Calculated properties

Within DFT (r2SCAN), rhombohedral DyOF (R-3m, no. 166) is found to have a Dy 5d electron count per atom (filled states) of 1.1, an occupied Dy 5d band center relative to the valence band maximum of -2.55 eV, an O 2p electron count per atom (filled states) of 4.9, an occupied O 2p band center relative to the valence band maximum of -1.16 eV, a F 2p electron count per atom (filled states) of 5.6 and an occupied F 2p band center relative to the valence band maximum of -3.99 eV.
K2TiF8 (C2/m) was studied in DFT (r2SCAN), where its formation energy per atom equals -2.88 eV per atom.
orthorhombic La2ZnSnS5 (lanthanum zinc tin sulfide) (Cmc21, no. 36) was studied in DFT (r2SCAN), where its atomic volume equals 23.2 Å^3/atom.
W3MnIr4 (I4/mmm) was studied in DFT (r2SCAN), where its product of resistivity and electron mean free path along the least favourable axis equals 23.0 ×10⁻¹⁶ Ω m².
Within r2SCAN+rVV10, Tl3Bi2Cl6F3 (P321) is found to have a computed direct band gap of 3.77 eV and a computed SOC-corrected band gap of 2.85 eV.
monoclinic Rb3HoSc2Te6 (rubidium holmium scandium telluride) (C2/m, no. 12) was studied in r2SCAN+rVV10, where its Sc–Te nearest-neighbor distance equals 2.97 Å, its Ho–Te nearest-neighbor distance equals 3.06 Å and its Rb–Te nearest-neighbor distance equals 3.55 Å.
Within DFT (r2SCAN), orthorhombic HfTa2B4 (hafnium tantalum boride) (Immm, no. 71) is found to have a Hf 5d electron count per atom (filled states) of 3.1, a mean energy of the filled hafnium 5d states measured from the Fermi level of -4.39 eV, a Ta 5d electron count per atom (filled states) of 3.9, a mean energy of the filled tantalum 5d states measured from the Fermi level of -3.48 eV, a B 2p electron count per atom (filled states) of 2.5 and a mean energy of the filled boron 2p states measured from the Fermi level of -5.09 eV.
Ca2MnAs2 (Cmc21) was studied in DFT (r2SCAN), where its m_h* along b equals 0.81 m0, its c-axis hole effective mass equals 3.2 m0 and its hole effective mass along a equals 3.8 m0.
V5WMn6 (Cmmm) was studied in DFT (r2SCAN), where its ⟨V_Bader⟩(V) equals 11.5 Å^3, its ⟨V_Bader⟩(W) equals 18.2 Å^3 and its ⟨V_Bader⟩(Mn) equals 14.3 Å^3.
Within DFT (r2SCAN), monoclinic Ca2SiO4 (C2, no. 5) is found to have a m_e* (DOS) of 0.49 m0, an effective density of states for electrons at T = 300 K of 8.7e+18 cm⁻³, an energy difference between the first and second conduction bands of 0.87 eV, a valence-band hole effective mass of 8.1 m0, a valence band DOS mass of 14 m0 and a N_v at 300 K of 1.3e+21 cm⁻³.
rhombohedral PbSnF6 (lead tin fluoride) (R-3, no. 148) was studied in r2SCAN shifted to the HSE06 gap, where its threshold energy for direct absorption of 1 per micrometer equals 6.22 eV, its computed blueshift of the absorption onset from the bandgap equals 0.26 eV, its threshold energy for direct absorption of 10 per micrometer equals 6.45 eV, its coefficient of direct absorption for 589 nm light equals 0.00 per μm and its theoretical maximum power conversion efficiency of a 0.5 μm thick solar cell from direct absorption equals 0.0 %.
orthorhombic MgGa4S7 (magnesium gallium sulfide) (Pmn21, no. 31) was studied in r2SCAN shifted to the HSE06 gap, where its refractive index at 589 nm for light polarized along a equals 2.39, its index of refraction along b at a wavelength of 589 nm equals 2.28 and its index of refraction for c-polarized light (589 nm) equals 2.31.